Computed values

Calculations on the (100) surface of InAl8 intermetallic [I4/mmm] (film 17.6 angstroms in thickness) with DFT (PBEsol) yield a work function φ of 4.1 eV. With HSE06 hybrid DFT, we obtain for Zr5Rh4Cu intermetallic [P4/mmm] a D(E) averaged from about 0.2 eV below to about 0.2 eV above EF of 0.621 states/eV per atom. With r2SCAN meta-GGA, we obtain for the (001) surface of Cu3ZnAl2 intermetallic [Imma] (film 18.8 angstroms in thickness) an avg. NN distance rNN of 2.529 Å, a slab thickness between the outermost nuclei of 16.91 Å and a smallest interatomic separation of 2.507 Å. Calculations on Ta2Nb4CN5 (100) [C2/m] (film 11.3 angstroms in thickness) with DFT (PBEsol) yield a surface formation energy of 2.6 J/m2.